Q: What does DFT-r2SCAN give for AgFeF4 (R-3)?
A: The formation energy from the elements is -2.08 eV/atom.

Q: What does LDA against the same mixture give for Er2Ba3O6 (R-3c) (compare: mixture)?
A: The formation energy with respect to competing phases (LDA) is 13 meV atom⁻¹.

Task: estimate the DFT-r2SCAN result for BiNi3 (I4/mmm).
Answer: shear modulus G 28 GPa and Young modulus 72 GPa

Task: estimate the r2SCAN+rVV10 result for AlLiSeCl2 (Cc).
Answer: crystal density 2.54 g/cm3 and cohesive energy of the solid 3.79 eV/atom

Q: What does DFT-r2SCAN give for YLiSeS (P212121)?
A: The crystal density is 3.79 g/cm3, the ΔE vs. competing phases is 49 meV atom⁻¹ and the cohesive energy of the solid is 4.79 eV/atom.

Q: What does DFT-r2SCAN give for OsMnThGe2 (I-4m2)?
A: The formation energy from the elements is -0.55 eV/atom.

Q: What does DFT-r2SCAN give for Ba2AgTaO6 (Fm-3m)?
A: The calculated energy band gap is 0.63 eV.

Q: What does DFT-HSE06 give for cubic elpasolite LaNaCs2Br6 (Fm-3m)?
A: The calculated min. direct gap is 5.53 eV.

Task: estimate the DFT-r2SCAN result for C15 Co2Zr (Fd-3m).
Answer: maximum local magnetic moment 1.39 μ_B, saturation magnetization 0.56 T, magnitude of the spin polarisation P at the Fermi energy 33 % and energy gain of the FM state over the most stable alternative spin configuration 47 meV per magnetic atom

Task: estimate the DFT-r2SCAN result for SnZr2Hf3Sb3 (Cmcm).
Answer: net magnetization 0.00 μ_B/atom

Q: What does DFT-r2SCAN give for 3R beta-CuSCN (R3m)?
A: The crystal density is 2.98 g/cm3, the ΔE vs. competing phases is 286 meV atom⁻¹ and the cohesive energy of the solid is 4.68 eV/atom.
When CuSCN (phase not stated) is measured, the density is 2843 kg/m³ (298 K).

Task: estimate the r2SCAN+rVV10 result for GaCd3Sb3 (Cm).
Answer: calculated energy band gap 0.00 eV